Calculated properties

crystal & system & functional & remark & result \\
\hline
Nb atom occupying an Ni site in amorphous Ni55W45 & mean over sites & RPBE on r2SCAN geometries & not checked against measurements; a learned potential made the glass; only 2 sites gave a value; sites were chosen for an easy hop of the host's atom & E_bind to an adjacent Ni vacancy (> 0 for attraction) 0.23 eV \\
Pt on Ni's site in amorphous Ni55W45 & mean over sites & PBEsol on r2SCAN geometries & not checked against measurements; a learned potential made the glass; only 1 site gave a value; sites were chosen for an easy hop of the host's atom & E_bind to an adjacent Ni vacancy (> 0 for attraction) -0.06 eV; energy barrier for hopping into an adjacent Ni vacancy 2.09 eV \\